First-principles data

[MACE-MPA-0 (machine-learned potential)] CuGaSeTe (#9), (0 1 0) face, 8.3 Å film: surface energy = 0.31 J/m2
[DFT-r2SCAN] t-tellurium, (0001) face, 6.0 Å film: surface energy = 0.29 J/m2
[PET-OMat-S (machine-learned potential)] MoNiSi (#216), (1 1 0) face, 3.9 Å film: surface energy = 1.65 J/m2
[rSCAN] ordered ZnS₀.₅Te₀.₅ (#156), (11-20) face, 8.1 Å film (remark: doubtful: it includes the strain energy of another functional's geometry): surface energy = 0.19 J/m2
[DFT-PBE] lithium manganese arsenate (#82), (1 0 0) face, 10.0 Å film: surface energy = 0.51 J/m2
[DFT-PBE] Li₂AgF₆ (#136), (1 0 0) face, 4.7 Å film (remark: doubtful: it includes the strain energy of another functional's geometry): surface energy = 0.38 J/m2
[DFT-PBEsol] wurtzite aluminum nitride (#186), (10-10) face, 13.5 Å film (remark: doubtful: it includes the strain energy of another functional's geometry): surface energy = 2.27 J/m2
[DFT (LDA)] CsCl-type ruthenium monosilicide (#221), (1 1 0) face, 12.3 Å film: surface energy = 1.97 J/m2
[DFT-PBEsol] B1 titanium carbide, (0 0 1) face, 8.6 Å film: surface energy = 1.91 J/m2; vs expt.: TiC (Fm-3m): mean surface energy = 1.19 J/m² (face)
[DFT-PBEsol] NiAs-type chromium monotelluride, (11-20) face, 4.0 Å film: surface energy = 0.48 J/m2
[DFT-PBE] o-zirconium ruthenium phosphide, (0 0 1) face, 10.9 Å film (remark: doubtful: it includes the strain energy of another functional's geometry): surface energy = 2.41 J/m2
[DFT (LDA)] PbWS₄ (#88), (0 0 1) face, 7.8 Å film (remark: doubtful: it includes the strain energy of another functional's geometry): surface energy = 0.27 J/m2